Task: estimate the DD-RSH-CAM result for the Ar interstitial (Ar_i) in gamma-InSe (remark: this charge state isn't settled).
Answer: nearest-neighbor Ar-Se distance (charge state 0) 2.95 angstrom

Task: estimate the HSE result for the Ar interstitial (Ar_i) in 2H-MoSe2.
Answer: nearest-neighbor Ar-Se distance (charge state 0) 2.76 angstrom